Crystal; System; Functional; Minimum C-Cu distance between adsorbate C and surface Cu [Å]
C₂F₄ adsorbed on the clean Cu(111) surface; molecular adsorption, coverage 1.14 nm⁻²; rev-vdW-DF2; 2.00